Computed values

PBEsol run on Ti4CN (100) surface in I-4m2, no. 119, d_slab = 4.2 Å finished: surface energy = 2.05 J/m²
MACE-MPA-0 (machine-learned potential) run on indium gallium nitride (InGa2N3) in Imm2, no. 44, (010)-oriented surface, d_slab = 20.0 Å finished: surface energy = 1.45 J/m²
PBE run on silver sulfide (Ag2S) in Cmcm, no. 63, (100)-oriented surface, d_slab = 6.9 Å finished: surface energy = 0.26 J/m²
PET-OMat-S (machine-learned potential) run on WMo3 in P4/mmm, (110) surface, 4.4 Å film finished: surface energy = 2.75 J/m²
LDA run on WGeSi (100) surface in I4mm, no. 107, d_slab = 9.9 Å (remark: doubtful: it includes the strain energy of another functional's geometry) finished: surface energy = 2.70 J/m²
WC run on V2N in I41/amd, (110) surface, 5.6 Å film (remark: doubtful: it includes the strain energy of another functional's geometry) finished: surface energy = 3.06 J/m²
PET-OMat-S (machine-learned potential) run on indium gallium aluminum arsenide (InGaAlAs3) in P3m1, no. 156, (11-20)-oriented surface, d_slab = 8.2 Å finished: surface energy = 0.52 J/m²
optB88-vdW run on delafossite InAgO2 (11-20) surface in R-3m, no. 166, d_slab = 9.9 Å (remark: doubtful: it includes the strain energy of another functional's geometry) finished: surface energy = 1.12 J/m²
PBE run on scandium zinc aluminum oxide (ScZnAlO4) in R3m, no. 160, (11-20)-oriented surface, d_slab = 6.5 Å (remark: doubtful: it includes the strain energy of another functional's geometry) finished: surface energy = 0.22 J/m²
PBEsol run on C54-TiSi2 (010) surface, d_slab = 8.2 Å finished: surface energy = 2.18 J/m²
PBE run on lithium zinc silicide (Li2ZnSi3) in P3m1, no. 156, (11-20)-oriented surface, d_slab = 6.1 Å finished: surface energy = 0.76 J/m²
LDA run on ruthenium gold germanide (RuAuGe2) in Pmn2_1, no. 31, (100)-oriented surface, d_slab = 3.7 Å (remark: doubtful: it includes the strain energy of another functional's geometry) finished: surface energy = 1.23 J/m²
PBEsol run on molybdenum cobalt silicide (MoCoSi) in Pnma, no. 62, (100)-oriented surface, d_slab = 12.1 Å (remark: doubtful: it includes the strain energy of another functional's geometry) finished: surface energy = 3.45 J/m²
PBE run on Ga2PAs (11-20) surface in R3m, no. 160, d_slab = 7.8 Å (remark: doubtful: it includes the strain energy of another functional's geometry) finished: surface energy = 0.63 J/m²
PET-OMat-S (machine-learned potential) run on Hf3CN2 in P-3m1, (10-10) surface, 8.3 Å film finished: surface energy = 2.53 J/m²
PBE run on hafnium nickel antimonide (HfNi2Sb) in P6_3/mmc, no. 194, (10-10)-oriented surface, d_slab = 7.3 Å finished: surface energy = 1.85 J/m²
MACE-MPA-0 (machine-learned potential) run on CaB6 in Pm-3m, (110) surface, 5.8 Å film finished: surface energy = 2.41 J/m²
PBEsol run on Al5GaN6 in P31m, (10-10) surface, 4.7 Å film finished: surface energy = 2.47 J/m²
PBEsol run on magnesium cadmium selenide (MgCd4Se5) in I-4m2, no. 119, (100)-oriented surface, d_slab = 8.6 Å finished: surface energy = 0.36 J/m²
PBE run on In2SbAs (100) surface in P-4m2, no. 115, d_slab = 15.9 Å finished: surface energy = 0.38 J/m²
RPBE run on Ge2N2O (010) surface in Cmc2_1, no. 36, d_slab = 5.8 Å (remark: doubtful: it includes the strain energy of another functional's geometry) finished: surface energy = 1.28 J/m²
PET-OMat-S (machine-learned potential) run on BaNi2PAs in I4mm, (100) surface, 4.0 Å film finished: surface energy = 0.60 J/m²
PBE run on intermetallic CuIn2 (010) surface in C2/m, no. 12, d_slab = 8.6 Å (remark: doubtful: it includes the strain energy of another functional's geometry) finished: surface energy = 0.44 J/m²
PBE run on lead ruthenium oxide (PbRuO4) in P-42_1m, no. 113, (100)-oriented surface, d_slab = 9.5 Å finished: surface energy = 0.18 J/m²